[DFT (r2SCAN)] La2IrPt3Sb4 (P-4m2): (ρλ)_max (worst transport axis) = 42.7 ×10⁻¹⁶ Ω m²
[DFT (r2SCAN)] Zr5C3As2 (R-3m): (ρλ)_max (worst transport axis) = 69.4 ×10⁻¹⁶ Ω m²
[DFT (r2SCAN)] NdMgGa (P-62m): (ρλ)_max (worst transport axis) = 236 ×10⁻¹⁶ Ω m²
[DFT (r2SCAN)] La3Ni2As2N3 (I4/mmm): (ρλ)_max (worst transport axis) = 150 ×10⁻¹⁶ Ω m²
[DFT (r2SCAN)] Hf4AuPN2 (P-6m2): (ρλ)_max (worst transport axis) = 47.5 ×10⁻¹⁶ Ω m²
[DFT (r2SCAN)] Ca6Mg3Al (P21/m): (ρλ)_max (worst transport axis) = 36.9 ×10⁻¹⁶ Ω m²
[DFT (r2SCAN)] ZrNiRuZn (Pmmm): (ρλ)_max (worst transport axis) = 37.5 ×10⁻¹⁶ Ω m²
[DFT (r2SCAN)] FeRhPt2 (P4/mmm): (ρλ)_max (worst transport axis) = 14.6 ×10⁻¹⁶ Ω m², degree of spin polarization of the current = 24 %
[DFT (r2SCAN)] MgIr (Cmmm): (ρλ)_max (worst transport axis) = 24.4 ×10⁻¹⁶ Ω m²
[DFT (r2SCAN)] Lu3Ru2Hg (P4/mmm): (ρλ)_max (worst transport axis) = 11.0 ×10⁻¹⁶ Ω m²
[DFT (r2SCAN)] LaCuSi3 (Cmmm): (ρλ)_max (worst transport axis) = 58.6 ×10⁻¹⁶ Ω m²
[DFT (r2SCAN)] Ti5Co6Zn (Immm): (ρλ)_max (worst transport axis) = 30.6 ×10⁻¹⁶ Ω m², degree of spin polarization of the current = 98 %
[DFT (r2SCAN)] Pd7In2Ga2 (P-1): (ρλ)_max (worst transport axis) = 19.0 ×10⁻¹⁶ Ω m²
[DFT (r2SCAN)] Ca12Rh5 (I4/m): (ρλ)_max (worst transport axis) = 44.9 ×10⁻¹⁶ Ω m²
[DFT (r2SCAN)] Li2NiAl8 (P4/mmm): (ρλ)_max (worst transport axis) = 15.7 ×10⁻¹⁶ Ω m²
[DFT (r2SCAN)] Ba4Sr (R-3m): (ρλ)_max (worst transport axis) = 54.2 ×10⁻¹⁶ Ω m², degree of spin polarization of the current = 19 %
[DFT (r2SCAN)] V2ZnC (R3m): (ρλ)_max (worst transport axis) = 31.7 ×10⁻¹⁶ Ω m²
[DFT (r2SCAN)] Pd4CuIn3 (P4/mmm): (ρλ)_max (worst transport axis) = 14.1 ×10⁻¹⁶ Ω m²
[DFT (r2SCAN)] La2Au3Al (Fmmm): (ρλ)_max (worst transport axis) = 18.0 ×10⁻¹⁶ Ω m²
[DFT (r2SCAN)] YMg2Ag2 (P-3m1): (ρλ)_max (worst transport axis) = 18.2 ×10⁻¹⁶ Ω m²
[DFT (r2SCAN)] HfZrRu (I4mm): (ρλ)_max (worst transport axis) = 21.0 ×10⁻¹⁶ Ω m²
[DFT (r2SCAN)] Ba2Ga3Al (Cm): (ρλ)_max (worst transport axis) = 107 ×10⁻¹⁶ Ω m²
[DFT (r2SCAN)] Sc2Ni3Ga (P63/mmc): (ρλ)_max (worst transport axis) = 19.7 ×10⁻¹⁶ Ω m²
[DFT (r2SCAN)] Ti5RuRh4 (P4/mmm): (ρλ)_max (worst transport axis) = 16.5 ×10⁻¹⁶ Ω m²